First-principles data

| Crystal | System | Method | Remark | E$_{t}$ − E$_{v}$ (+4/+2), a-In$_{2}$O$_{3}$ [eV] |
|---|---|---|---|---|
| O-deficient site (V_O) with 2 H added, close to the a-HfO$_{2}$/a-In$_{2}$O$_{3}$ interface | 5.4 Å into the a-HfO$_{2}$ from interface 1 | HISS | one site in one model; one charge is only metastable; the passivant doesn't stay bonded at the defect; a nearby site is lower; a lower state of another sort isn't counted; the same calculation in HSE06 missed its lab check | 3.06 |